{"formula": "LuCr(BO₃)₂", "sg": "R3̄", "case": "double counting: following, kelvin: 600", "xc": "PBEsol+DMFT at 600 K", "DMFT lasting moment m averaged over the Cr sites [μ_B]": 3.0}
{"formula": "Mg₃Cr₂O₆", "sg": "C2/m", "case": "double counting: following, kelvin: 600", "xc": "PBEsol+DMFT at 600 K", "DMFT lasting moment m averaged over the Cr sites [μ_B]": 2.9}